Within DFT (r2SCAN), Ge on Si's site next to interstitial H in β-Si3N4 [P63/m] (charge +1) is found to have a Bader charge of N (mean over 2 atoms 2.9 Å from the defect's centre) of -2.33 e, a Bader charge of N (one atom 3.3 Å from the defect's centre) of -2.33 e, a Bader charge of Si (mean over 2 atoms 3.3 Å from the defect's centre) of 3.11 e, a Bader charge of Si (one atom 3.6 Å from the defect's centre) of 3.12 e and a Bader charge of N (one atom 3.7 Å from the defect's centre) of -2.33 e.

Si on Al's site next to a vacancy of Al in wurtzite AlN [P63mc] (charge -2, atom: N with 3 Al at 1.78 to 1.80 Å, 2.1 Å from the defect) was studied in DFT (r2SCAN), where its Bader charge of N (ground state) equals -2.32 e and its change in the Bader charge of N (from the perfect crystal) equals 0.08 e.

An N atom (bonded to 2 C and Ta, and to Ru of the surface; one of 2 alike) of intact adsorbed Ta(NMe2)5 on clean RuAl(110) (surface coverage 1.00 nm⁻²) was studied in r2SCAN on r2SCAN+rVV10 geometries (remark: at best metastable, as a reacted form is lower), where its Bader charge of N (ground state) equals -1.19 e, its Bader charge of N (with the core hole, counting its charge) equals -1.17 e and its adsorbate's gain of Bader electrons with the core hole (which overstates the charge transfer) equals 0.70.

An N atom (bonded to 2 H and C, and to Zn of the surface; donating an H bond to O) of intact adsorbed aniline on bare a-InGaZnO₄ surface (surface coverage 0.86 nm⁻²) was studied in r2SCAN on r2SCAN+rVV10 geometries (remark: one small patch, and a learned potential made the glass), where its Bader charge of N (ground state) equals -1.30 e, its Bader charge of N (with the core hole, counting its charge) equals -1.27 e and its adsorbate's gain of Bader electrons with the core hole (which overstates the charge transfer) equals 0.21.

Within DFT (r2SCAN), a substitutional S impurity at the N site (S_N) in hexagonal GaN (charge +1, atom: N with 4 Ga at 1.91 to 1.96 Å, 3.3 Å from the defect) is found to have a Bader charge of N (ground state) of -1.60 e and a change in the Bader charge of N (from the perfect crystal) of 0.01 e.

A surface N atom (bonded to 5 Ti, and to Si of the adsorbate; 0.3 Å above the adsorbate-free surface's top heavy atom) beside intact adsorbed Si2Cl6 on clean TiN(100) (surface coverage 0.86 nm⁻²) was studied in r2SCAN on r2SCAN+rVV10 geometries (remark: partly dissociated, with a bond stretched by over 18%), where its Bader charge of N (ground state) equals -2.00 e and its Bader charge of N (with the core hole, counting its charge) equals -1.62 e.

Within r2SCAN on r2SCAN+rVV10 geometries, an N atom (bonded to 3 C, and to Ru of the surface) of intact adsorbed NEt3 on bare (0001)-oriented ruthenium surface (surface coverage 0.99 nm⁻²) is found to have a Bader charge of N (ground state) of -1.04 e, a Bader charge of N (with the core hole, counting its charge) of -1.10 e and an adsorbate's gain of Bader electrons with the core hole (which overstates the charge transfer) of 0.45.

Within r2SCAN on r2SCAN+rVV10 geometries, an N atom (bonded to 3 H, and to Hf of the surface; donating an H bond to O) of intact adsorbed NH3 on bare (1̄11) surface of monoclinic HfO₂ (surface coverage 0.76 nm⁻²) is found to have a Bader charge of N (ground state) of -1.28 e, a Bader charge of N (with the core hole, counting its charge) of -1.31 e and an adsorbate's gain of Bader electrons with the core hole (which overstates the charge transfer) of 0.17.

Within DFT (r2SCAN), Si on B's site next to a vacancy of N in BN [F-43m] (charge +2, atom: N with 3 B at 1.56 to 1.59 Å and 1 Si at 1.74 Å, 1.7 Å from the defect) (remark: the vacancy's electrons may be shared out unevenly) is found to have a Bader charge of N (ground state) of -2.23 e and a change in the Bader charge of N (from the perfect crystal) of -0.04 e.

Within r2SCAN on r2SCAN+rVV10 geometries, an N atom (in a molecule with no bond to the surface; bonded to 2 C and Zr; one of 3 alike) of intact adsorbed ZrCp(NMe2)3 on am-SiO₂ with a surface concentration of 4.1 Si-CH₃ moieties per nm² (surface coverage 0.69 nm⁻²) (remark: one small patch, and a learned potential made the glass) is found to have a Bader charge of N (ground state) of -1.29 e, a Bader charge of N (with the core hole, counting its charge) of -1.21 e and an adsorbate's gain of Bader electrons with the core hole (which overstates the charge transfer) of 0.04.

An N atom (bonded to 3 C) of gaseous trimethylamine (NMe3) (single molecule in vacuum) was studied in r2SCAN on r2SCAN+rVV10 geometries, where its Bader charge of N (ground state) equals -1.12 e and its Bader charge of N (with the core hole, counting its charge) equals -1.13 e.

Within r2SCAN on r2SCAN+rVV10 geometries, an N atom (bonded to 2 C and Si, and to Cu of the surface; one of 2 alike) of intact adsorbed SiMe2(NMe2)2 on bare (111)-oriented copper surface (surface coverage 1.14 nm⁻²) (remark: the hole is probably overscreened in this small cell) is found to have a Bader charge of N (with the core hole, counting its charge) of -1.31 e and an adsorbate's gain of Bader electrons with the core hole (which overstates the charge transfer) of 0.40.

N_P at the ISF on the (111) plane in cubic InP [F4̄3m, No. 216] (q = 0) was studied in r2SCAN (VASP), where its Bader charge of N (on the site nearest the fault plane) equals -1.3 e, its shortest N-In distance (on the site nearest the fault plane) equals 2.266 Å, its displacement of N off its site (on the site nearest the fault plane) equals 0.00 Å, its Bader charge of N (far from the fault) equals -1.3 e, its shortest N-In distance (far from the fault) equals 2.265 Å and its displacement of N off its site (far from the fault) equals 0.00 Å.

An N atom (in C6H18N3Si; bonded to 2 C and Si, and to Si of the surface) of reacted SiH(NMe2)3 (split into C6H18N3Si (on Si) and H (on Ni)) on bare NiSi (010) substrate (Pnma axes, b < a, c) (surface coverage 0.89 nm⁻²) was studied in r2SCAN on r2SCAN+rVV10 geometries (remark: the thin slab distorts; the surface is metastable, as it has a lower form; other products may be lower), where its Bader charge of N (ground state) equals -1.61 e, its Bader charge of N (with the core hole, counting its charge) equals -1.39 e and its adsorbate's gain of Bader electrons with the core hole (which overstates the charge transfer) equals 0.61.

Within r2SCAN on r2SCAN+rVV10 geometries, an N atom (in C6H18N3Ti; bonded to 2 C and Ti) of the adsorbed product of the step Ti(NMe2)4 → Ti(NMe2)3* + NMe2* on bare (110)-oriented molybdenum surface (surface coverage 0.89 nm⁻²) (remark: the product may have lower forms) is found to have a Bader charge of N (ground state) of -1.26 e.

Within r2SCAN on r2SCAN+rVV10 geometries, an N atom (in NH; bonded to H, and to 3 W of the surface) of reacted NH2 (split into NH (on W) and H (on W)) on bare (110)-oriented tungsten surface (surface coverage 0.88 nm⁻²) (remark: other products may be lower) is found to have a Bader charge of N (ground state) of -1.46 e, a Bader charge of N (with the core hole, counting its charge) of -1.34 e and an adsorbate's gain of Bader electrons with the core hole (which overstates the charge transfer) of 0.69.